ordered Ge0.625Si0.375 (space group #156), at 1 GPa
functional: DFT-PBE
theoretical band gap: 0.4 eV

CaZrO2I2 (space group #99)
functional: HSE06@PBE
theoretical band gap: 2.1 eV

Ti4CN (space group #119), +1% biaxial strain parallel to (001), zero out-of-plane strain
functional: rSCAN
theoretical band gap: 0.0 eV

TiSiC2 (space group #46)
functional: PBE0
theoretical band gap: 2.9 eV